- Mg2Ni3As (R-3m): PBEsol+SOC electronic density of states near the Fermi level (within about 0.4 eV) 0.502 states/eV per atom
- Mg2Co3Ga (P63/mmc), (10-10)-oriented surface, 8.4 Å thick: DFT-r2SCAN calculated E_gap 0.00 eV
- Ti2VC (P63/mmc), neutral vanadium-on-titanium antisite defect, 32-atom supercell, referenced to the pure elements: r2SCAN+rVV10 (remark: doubtful: the cells may differ in a second way, such as a distortion that only some of them made, so their differences needn't come from the stated change) formation energy 0.04 eV
- Sn2GeTe4 (C2/m): AM05 (remark: doubtful: it includes the strain energy of another functional's geometry) formation energy -0.15 eV per atom
- Ag3PSe4 (P-43n), O(i)× defect, 32-atom supercell, referenced to the pure elements: DFT-PBEsol formation energy 0.67 eV
- Zr2Pd2Cu2GaAl (P-4m2): DFT-HSE06 K_0 146 GPa
- cubic Laves phase TiCo2, Hf(Ti) defect, 1 out of 8: DFT-PBEsol electronic density of states near the Fermi level (within about 0.4 eV) 1.377 states/eV per atom
- iridium trioxide (IrO3) (R-3c): vdW-DF2 (remark: doubtful: it includes the strain energy of another functional's geometry) formation energy -0.80 eV per atom
- Nb3Ag2 (I4/mmm), (110)-oriented surface, 4.7 Å thick: DFT-r2SCAN vacuum work function 4.33 eV
- Ca2Pd3Au (R-3m), C(i)× defect, 24-atom supercell: DFT-r2SCAN largest atomic shift in the host crystal 0.444 Å
- Ba2Au6ZnGa (R-3m), Cd(Ga) defect, 1 out of 4: optB88-vdW electronic density of states near the Fermi level (within about 0.4 eV) 0.381 states/eV per atom
- hexagonal perovskite Ba5Nb4O15, Re(Nb) defect (6-fold site), 1 out of 4: r2SCAN+rVV10 net spin magnetic moment per cell 2 μ_B, highest spin magnetic moment among all atomic sites 0.999 μ_B
- Ca2Cu4Si3P (P4mm), C substituting for P, 1 in 4: AM05 (remark: doubtful: it includes the strain energy of another functional's geometry) energy of substitution 3.10 eV
- Pd4Au (Immm), (001)-oriented surface, 20.8 Å thick: DFT-HSE06 calculated E_gap 0.00 eV
- CrIr2Rh (P4/mmm): DFT-PBEsol electronic density of states near the Fermi level (within about 0.4 eV) 0.804 states/eV per atom, spin polarization P close to the Fermi level 37.16 %, highest spin magnetic moment among all atomic sites 1.599 μ_B
- platinum(IV) sulfide (PtS2) (Fd-3m), (001)-oriented surface, 7.5 Å thick: DFT-HSE06 electron affinity 5.38 eV